{"compound": "MgAlO(PO4)", "space_group": "No. 14", "method": "r²SCAN", "single-axis rms displacement u_rms (Mg, 298 K) [Å]": 0.080, "single-axis rms displacement u_rms (Al, 298 K) [Å]": 0.070, "single-axis rms displacement u_rms (P, 298 K) [Å]": 0.067, "single-axis rms displacement u_rms (O, 298 K) [Å]": 0.089}
{"compound": "Na3FeF6 (sodium hexafluoroferrate)", "space_group": "No. 14", "method": "r²SCAN+U", "single-axis rms displacement u_rms (Na, 298 K) [Å]": 0.131, "single-axis rms displacement u_rms (Fe, 298 K) [Å]": 0.089, "single-axis rms displacement u_rms (F, 298 K) [Å]": 0.133}
{"compound": "CaMn8S16", "space_group": "No. 164", "method": "r²SCAN+rVV10", "single-axis rms displacement u_rms (Ca, 298 K) [Å]": 0.111, "single-axis rms displacement u_rms (Mn, 298 K) [Å]": 0.087, "single-axis rms displacement u_rms (S, 298 K) [Å]": 0.095}
{"compound": "Ba2SiS4 (barium thiosilicate)", "space_group": "No. 62", "method": "r²SCAN+rVV10", "single-axis rms displacement u_rms (Ba, 298 K) [Å]": 0.129, "single-axis rms displacement u_rms (Si, 298 K) [Å]": 0.095, "single-axis rms displacement u_rms (S, 298 K) [Å]": 0.130}
{"compound": "FeNbTe3", "space_group": "No. 11", "method": "r²SCAN+rVV10", "single-axis rms displacement u_rms (Fe, 298 K) [Å]": 0.101, "single-axis rms displacement u_rms (Nb, 298 K) [Å]": 0.089, "single-axis rms displacement u_rms (Te, 298 K) [Å]": 0.097}
{"compound": "Li2Fe3SnO8", "space_group": "Cc", "method": "r²SCAN+U", "single-axis rms displacement u_rms (Li, 298 K) [Å]": 0.102, "single-axis rms displacement u_rms (Fe, 298 K) [Å]": 0.069, "single-axis rms displacement u_rms (Sn, 298 K) [Å]": 0.060, "single-axis rms displacement u_rms (O, 298 K) [Å]": 0.075}
{"compound": "YMnGeO5", "space_group": "No. 2", "method": "r²SCAN+U", "single-axis rms displacement u_rms (Y, 298 K) [Å]": 0.074, "single-axis rms displacement u_rms (Mn, 298 K) [Å]": 0.066, "single-axis rms displacement u_rms (Ge, 298 K) [Å]": 0.064, "single-axis rms displacement u_rms (O, 298 K) [Å]": 0.085}
{"compound": "RbVSe2", "space_group": "Fddd", "method": "r²SCAN+rVV10", "single-axis rms displacement u_rms (Rb, 298 K) [Å]": 0.168, "single-axis rms displacement u_rms (V, 298 K) [Å]": 0.129, "single-axis rms displacement u_rms (Se, 298 K) [Å]": 0.148}